DFT results

ScCuS2 (space group P3m1) (-2.4% uniaxial strain along [0001]) was studied in DFT (PBEsol), where its lowest zone-center optical phonon frequency (negative if imaginary) equals 111.0 cm^-1, its mean high-frequency relative permittivity equals 11.04 and its mean long-wavelength refractive index equals 3.322.

Within SevenNet-l3i5 (machine-learned potential), Ta2VCN2 (space group No. 156) is found to have a lowest zone-center optical phonon frequency (negative if imaginary) of 90.43 cm^-1.

wurtzite zinc(II) selenide (space group No. 186) was studied in PET-MAD-S 1.6 (machine-learned potential), where its lowest zone-center optical phonon frequency (negative if imaginary) equals 54.59 cm^-1.

In2GeHfO7 (space group No. 8) was studied in MACE-MPA-0 (machine-learned potential), where its lowest zone-center optical phonon frequency (negative if imaginary) equals 78.83 cm^-1.

TiNbC (space group No. 156) was studied in SevenNet-0 (machine-learned potential), where its lowest zone-center optical phonon frequency (negative if imaginary) equals 207.8 cm^-1.

Within MACE-MPA-0 (machine-learned potential), Sr2NbRuO6 (space group No. 12) is found to have a lowest zone-center optical phonon frequency (negative if imaginary) of 53.40 cm^-1.

A sheet of NbSe2 (+0.5% uniaxial strain in its plane, at right angles to a shortest lattice vector) was studied in optB88-vdW, where its lowest zone-center optical phonon frequency (negative if imaginary) equals 122.3 cm^-1.

Within GFN1-xTB (tight binding), carborundum (SiC) (space group No. 51) (remark: doubtful: it relaxed to a cell whose proportions differ from the given one's by over 8%) is found to have a lowest zone-center optical phonon frequency (negative if imaginary) of 166.9 cm^-1.

Within rigid-ion Morse (force field), t-zirconium oxide (biaxial ε_∥ = +2.4%, (001) plane) (remark: doubtful) is found to have a lowest zone-center optical phonon frequency (negative if imaginary) of 378.6 cm^-1.

HfSnO4 (space group No. 65) (+2.4% strain along [100], no Poisson relaxation) was studied in DFT (PBEsol), where its lowest zone-center optical phonon frequency (negative if imaginary) equals 114.4 cm^-1.

Within PET-OMat-S (machine-learned potential), PbZnS2 (space group No. 156) is found to have a lowest zone-center optical phonon frequency (negative if imaginary) of 31.63 cm^-1.

Within DFT (PBEsol), LiSi (space group Fd-3m) (remark: doubtful) is found to have a lowest zone-center optical phonon frequency (negative if imaginary) of -51.56 cm^-1.

L10 NiMn (space group P4/mmm) was studied in DFT (PBE), where its lowest zone-center optical phonon frequency (negative if imaginary) equals 238.2 cm^-1.

NbSiC2 (space group No. 156) was studied in DFT (PBEsol), where its lowest zone-center optical phonon frequency (negative if imaginary) equals 82.41 cm^-1.

A 2D slab of bismuth triselenide (Bi2Se3) was studied in PET-MAD-S 1.6 (machine-learned potential), where its lowest zone-center optical phonon frequency (negative if imaginary) equals 35.41 cm^-1.

2H-WSSe (+3% shear, axes [1-100] and [11-20]) was studied in PBE+D3(BJ), where its lowest zone-center optical phonon frequency (negative if imaginary) equals 27.74 cm^-1, its mean high-frequency relative permittivity equals 12.48 and its mean long-wavelength refractive index equals 3.533.

Within MACE-MPA-0 (machine-learned potential), Cu2InAlO4 (space group P2/m) is found to have a lowest zone-center optical phonon frequency (negative if imaginary) of 91.03 cm^-1.

Mn3Zn2Tl (space group No. 123) was studied in PET-OMat-S (machine-learned potential), where its lowest zone-center optical phonon frequency (negative if imaginary) equals 56.52 cm^-1.

Within SevenNet-0+D3(BJ) (machine-learned potential), gamma-indium(II) selenide (space group No. 160) (uniaxially strained by -1% along [0001]) is found to have a lowest zone-center optical phonon frequency (negative if imaginary) of 16.90 cm^-1.

A sheet of MoSe2 (+2% uniaxial strain in its plane, at right angles to a shortest lattice vector, other dimensions held) was studied in Stillinger-Weber (force field), where its lowest zone-center optical phonon frequency (negative if imaginary) equals 166.3 cm^-1.

Within DFT-LDA, Sc3AlN4 (space group Cmmm) (-1% uniaxial strain along [001]) is found to have a lowest zone-center optical phonon frequency (negative if imaginary) of 178.1 cm^-1.

TlInSSe (space group No. 160) was studied in DFT (PBE), where its lowest zone-center optical phonon frequency (negative if imaginary) equals 42.02 cm^-1.

Within MACE-MPA-0 (machine-learned potential), vanadium(IV) oxide (VO2) (space group No. 136) (with the lattice vectors of SnO2) is found to have a lowest zone-center optical phonon frequency (negative if imaginary) of -261.9 cm^-1.

Within PET-OMat-S (machine-learned potential), titanium monoarsenide (TiAs) (space group No. 225) (biaxial ε_∥ = -4.5%, (001) plane) is found to have a lowest zone-center optical phonon frequency (negative if imaginary) of 219.1 cm^-1.

Within DFT (PBEsol), KLaHf2O6 (space group Fm-3m) (on the lattice of KLaTi2O6) is found to have a lowest zone-center optical phonon frequency (negative if imaginary) of -306.2 cm^-1, a mean high-frequency relative permittivity of 4.915, a mean long-wavelength refractive index of 2.217 and a birefringence n_∥ − n_⊥ relative to the optic axis of 0.000.

CaZn3O4 (space group No. 12) was studied in rigid-ion Morse (force field), where its lowest zone-center optical phonon frequency (negative if imaginary) equals 126.8 cm^-1.

Within DFT-LDA, InGaNAs (space group No. 160) is found to have a lowest zone-center optical phonon frequency (negative if imaginary) of 45.18 cm^-1.

lithium scandium oxide (LiScO2) (space group No. 92) was studied in MACE-MPA-0 (machine-learned potential), where its lowest zone-center optical phonon frequency (negative if imaginary) equals 35.12 cm^-1.

titania-II (space group No. 60) (+1% strain along [001], no Poisson relaxation) was studied in DFT (PBEsol), where its lowest zone-center optical phonon frequency (negative if imaginary) equals 137.9 cm^-1.

Within PBE+D3(BJ), gamma-gallium(II) selenide (space group No. 160) (biaxial ε_∥ = -0.75%, (0001) plane) is found to have a lowest zone-center optical phonon frequency (negative if imaginary) of 55.07 cm^-1.

Fe7Mn (space group P-6m2) was studied in MEAM (force field), where its lowest zone-center optical phonon frequency (negative if imaginary) equals 43.46 cm^-1.

Within PET-MAD-S 1.6 (machine-learned potential), zirconium silicon sulfide (ZrSiS) (space group No. 129) is found to have a lowest zone-center optical phonon frequency (negative if imaginary) of 132.8 cm^-1.